Computed values

As4 Ga1 In4 Sb1 (I-4m2, tetragonal), (100) slab, 6.5-Å-thick slab by DFT-r2SCAN -> surface energy 0.57 J/m²